Computed values

Cl-decorated O vacancy near the interface of amorphous Al2O3 on amorphous InGaZnO4, at a depth of 0.2 Å in amorphous InGaZnO4 from interface 1 / HISS (remark: one site in one model; shallow levels aren't counted) / stable defect charge from VBM to CBM of amorphous InGaZnO4: 1 e
gaseous TeH(OEt)⁺, doublet, cation of: ethoxohydridotellurium / ωB97X-D3(BJ) / zero-point energy: 2.110 eV
F* on clean Al(111), at an adsorbate coverage of 0.91 per square nanometre / RPA@PBEsol//r²SCAN+rVV10 (remark: not checked against measurements) / ΔE_ads (negative means binding): -4.66 eV
amorphous In-Ga-Zn oxide (In:Ga:Zn = 5:1:6), O atom (bonded to 3 In and 1 Zn at 2.15 to 2.34 Å), defect-free, quenched sample 1 / r²SCAN with semicore states (remark: such values missed their lab check; a learned potential made the glass) / C_Q(¹⁷O): -2.09 MHz
gas-phase reaction NiF2 + H2 → NiHF + HF / CCSD(T)//PBE0-D3(BJ) (remark: not checked against measurements; the program warned about an electronic state; oxidative addition wasn't searched) / enthalpy of activation at 298 K (one step, relative to separated reactants): 73.8 kJ mol⁻¹
otherwise H-covered Si(001)-2×1, band of the rock of GeH3 bonded to Ge (4 modes per cell) at the reacting site after the step Ge2H6(g) → GeH3* + GeH3* (at neighbouring atoms of two dimers in one row (bare Ge and bare Ge)), 2.4 nm² cell / r²SCAN+rVV10 (remark: not checked against measurements; this method's intensities are noisy on Si and Ge, and weak ones by twofold or more; the product may have lower forms) / infrared intensity I⊥ (per cell, field perpendicular to the surface plane): 2.8 km/mol
baddeleyite (zirconia), interstitial hydrogen atom paired with an interstitial fluorine atom (H_i–F_i), charge +1, spin 1/2, about C1 symmetry, nucleus: Zr with 7 O at 2.06 to 2.27 Å, 3.06 Å from the atom with the most spin / HSE06 hybrid DFT (remark: the isotropic part is numerically unsure by about 3 MHz; the isotropic part lacks core polarization) / A(⁹¹Zr) principal value (smallest in magnitude): 3.80 MHz / ⁹¹Zr hyperfine interaction tensor eigenvalue of second-largest magnitude: 4.06 MHz / zirconium-91 principal hyperfine coupling (largest in magnitude): 4.28 MHz
interstitial H in a heterostructure of monoclinic ZrO2(010) between TiN(001) electrodes, interface 2, 3.6 Å on the electrode side, density per area 9.2×10¹³ cm⁻² / GGA-PBEsol (remark: one site in one model; the oxide holds a little charge at the Fermi level; only its sign was checked against measurements) / change in n-type Schottky barrier height, ΔSBH_n (positive with rising EWF): 0.02 eV